First-principles data

ScGe2NbO8 (I-4), uniaxial strain ∥ [001]: +2% / r2SCAN meta-GGA / computed smallest direct gap 3.490 eV
Ni3Cu3In2 (Pmm2) / r2SCAN meta-GGA / density 9.383 g/cm³ / mean distance to the nearest neighbour 2.547 Å / lattice constant a 4.253 Å / lattice constant b 5.319 Å / lattice constant c 4.666 Å / mean distance from the In site to its 12 nearest neighbours 2.677 Å
marcasite-type osmium diantimonide, uniaxial strain ∥ [100]: +2% / GLLB-SC / mean electron mass 0.60 electron masses
zincblende boron monophosphide (F-43m), under biaxial strain of +0.75% in the (001) plane / GFN1-xTB (tight binding) / energy relative to the unstrained cell 1.411 meV/atom / mean in-plane stress, positive in tension 2.490 GPa
CuMg4As3 (copper magnesium arsenide) (P-6m2), at 6 GPa / r2SCAN meta-GGA / computed band gap 0.00 eV
ordered InTe0.5Se0.5 (R3m), under biaxial strain of -4.5% in the (0001) plane / PET-OMAD-S+D3(BJ) (machine-learned potential) (remark: without LO-TO splitting) / top optical phonon 227 cm⁻¹
ordered AlP0.25As0.5Sb0.25 (Pmm2), uniaxial strain ∥ [001]: -1% / DFT (PBEsol) / lattice constant a 4.081 Å / lattice constant b 4.083 Å / lattice constant c 11.36 Å / density 3.602 g/cm³ / mean distance to the nearest neighbour 2.463 Å / shortest distance from Al to its first shell of neighbours 2.409 Å
ordered In0.4Ga0.4Al0.2As (Cm), uniaxial strain ∥ [001]: +0.5% / MACE-MPA-0 (machine-learned potential) / volume 25.9 Å³ per atom
lacunar spinel V4AlS8 (F-43m), [001], [110] shear strain component = +2.25% / DFT (PBE) / density of states within about 0.4 eV of the Fermi level 0.407 states/eV per atom / spin polarisation near the Fermi level -27.79 % / largest spin moment on one atom 1.241 μB / energy relative to the unstrained cell 1.460 meV/atom / shear stress 1.172 GPa
ordered AlP0.5As0.25Sb0.25 (R3m), in the Ga4P2AsSb lattice / DFT (PBE) / lowest optical phonon at the zone centre (negative if imaginary) 50.85 cm⁻¹
Sr2ZrRuO6 (strontium zirconium ruthenium oxide) (C2/m) / WC / density of states within about 0.2 eV of the Fermi level 0.270 states/eV per atom / spin polarisation near the Fermi level -95.76 % / largest spin moment on one atom 1.322 μB
MnFeCo3Ni3 (P4mm) / MACE-MPA-0 (machine-learned potential) (remark: without LO-TO splitting) / top optical phonon 244 cm⁻¹
CdMg2ZnTe4 (P-42m), +2% uniaxial strain along [100], other dimensions held / DFT (PBEsol) / mean distance to the nearest neighbour 2.721 Å / shortest distance from Te to its first shell of neighbours 2.668 Å / longest distance from Te to its first shell of neighbours 2.828 Å
MgY2O4 (I4/mmm) / HSE06@PBE / computed smallest direct gap 4.973 eV
KBiTi2O6 (potassium bismuth titanium oxide) (Fm-3m) / DFT (PBE) / volume 12.1 Å³ per atom
MgSc2HfO6 (magnesium scandium hafnium oxide) (P-3m1), in the MgAl2HfO6 lattice / DFT (PBEsol) (remark: doubtful) / hole mass (harmonic mean over directions) 4.235 m_e
FeZn5O6 (iron zinc oxide) (Cm) / r2SCAN meta-GGA / largest spin moment on one atom 3.337 μB
TiMoS3Se (P3m1) / DFT-LDA (remark: doubtful: it includes the strain energy of another functional's geometry) / energy of formation -1.10 eV per atom
W-Ni-Al compound WNi2Al (Fm-3m), in the TiNi2Al lattice / DFT (PBEsol) / net moment 0.00 μB per atom
In5AlP5As (P3m1), +2.4% uniaxial strain along [1-100] / PBE+D4 / mean electron mass 0.06 electron masses
Cu-Al compound Cu6Al5 (C2/c) / PET-OMAD-S (machine-learned potential) / bulk modulus 108 GPa
alpha-cadmium(II) sulfate (Pmn2_1) / DFT (PBEsol) / energy of formation -1.46 eV per atom [measured: formation enthalpy = -935 kJ/mol (298 K)]
TaGe (F-43m) / SevenNet-0 (machine-learned potential) / volume 24.4 Å³ per atom
Al2NP (R3m), -1.5% biaxial strain in the (0001) plane / DFT (PBE) / lowest optical phonon at the zone centre (negative if imaginary) 151.0 cm⁻¹